Br migration by the interstitial mechanism in WC (P-6m2) (at rest Br takes a site of C and pushes that atom out, in the slowest direction, along [001]) was studied in r2SCAN+rVV10 + harmonic transition-state theory on rescaled r2SCAN geometries and vibrations (remark: not checked against measurements; the small cell strains the interstitial, raising its energy; the small cell strains the saddle, raising its energy; one saddle of the network is mostly a move of host atoms, with an assumed prefactor; a lower path may have been missed; most of the impurity would be trapped at vacancies, so a measured diffusivity would be lower), where its log₁₀[D(100 °C)/(m² s⁻¹)] equals -95.0, its log₁₀[D(400 °C)/(m² s⁻¹)] equals -55.9, its log₁₀[D(800 °C)/(m² s⁻¹)] equals -37.8, its diffusion activation energy Q (from the slope of the Arrhenius plot at 400 °C) equals 6.50 eV and its log10 D_0 (D_0 in m²/s, T = 400 °C) equals -7.2.
Within r2SCAN + harmonic transition-state theory, interstitial Cl (Cl_i) diffusion in niobium diboride (NbB2) (P6/mmm, #191) (fastest direction: [001]) (remark: not checked against measurements; the real crystal is probably full of vacancies, unlike this ideal one; the small cell strains the interstitial, raising its energy; the small cell strains the saddle, raising its energy; most of the impurity would be trapped at vacancies, so a measured diffusivity would be lower) is found to have a log₁₀[D(100 °C)/(m² s⁻¹)] of -16.6, a log₁₀[D(400 °C)/(m² s⁻¹)] of -12.1, a log₁₀[D(800 °C)/(m² s⁻¹)] of -10.0, a diffusion activation energy Q (from the slope of the Arrhenius plot at 400 °C) of 0.75 eV and a log10 D_0 (D_0 in m²/s, T = 400 °C) of -6.5.